formula & case & theory & remark & result \\
\hline
Ag at the Σ13 (431)[-111] symmetric tilt grain boundary in bcc Mo & substituting on the most open Mo site, one solute atom per 1.01 nm² & DFT-r2SCAN & this method missed its lab check & segregation energy relative to a substitutional site in bulk Mo (negative = favorable segregation) -0.73 eV \\
magnesium at the coincidence-lattice interface of molybdenum (110) with the titanium-terminated (111) face of TiN & area per solute 0.98 nm², supercell with 14:13 surface cells, rotation angle 0.8°, in-plane strains in TiN of 0.2% and -2.7% & DFT-r2SCAN & not checked against measurements; an idealized interface, with no sites tried inside the TiN & E$_{seg}$,min (from a bulk Mo substitutional site, negative if bound) -0.04 eV \\